Calculated properties

Crystal, Case, Theory, Remark, ¹⁷O quadrupolar coupling constant C_Q [MHz]
amorphous In-Zn-O with In:Zn = 1:3, "O atom (bonded to 1 In and 3 Zn; 3.02 Å from the defect) at an O vacancy (charge 0; the missing O was bonded to 1 In and 3 Zn; nearest metals Zn at 1.6 Å, Zn at 1.8 Å, Zn at 1.8 Å, In at 2.6 Å and Zn at 3.1 Å)", HSE06 on r2SCAN geometries, such values missed their lab check; a learned potential made the glass, 2.71